Calculated properties

We ran transition-state theory on rev-vdW-DF2//r2SCAN+rVV10 on the reaction (O)2Hf(NEtMe)2* + H2O → (O)2Hf(NEtMe)(OH)* + HNEtMe (co-reactant's ligand exchange; following O-H* + Hf(NEtMe)4 → O-Hf(NEtMe)3* + HNEtMe and then O-H* + O-Hf(NEtMe)3* → (O)2Hf(NEtMe)2* + HNEtMe; the grafted Hf is bonded to two O of the surface) on amorphous SiO2 with 4.1 OH groups per square nanometer (lateral cell area of 1.45 nm²) (remark: r2SCAN+rVV10 missed its lab check on barriers; one patch of a glass that a learned potential made; the products lie above the transition state; the reference surface relaxed to a lower form) and found that its common logarithm of the rate constant in s⁻¹ for the adsorbed reactant to cross the barrier at 100 °C is 11.3, its common logarithm of the rate constant in s⁻¹ for the adsorbed reactant to cross the barrier at 200 °C is 11.5, its common logarithm of the rate constant in s⁻¹ for the adsorbed reactant to cross the barrier at 300 °C is 11.7 and its common logarithm of the rate constant in s⁻¹ for the adsorbed reactant to cross the barrier at 400 °C is 11.8.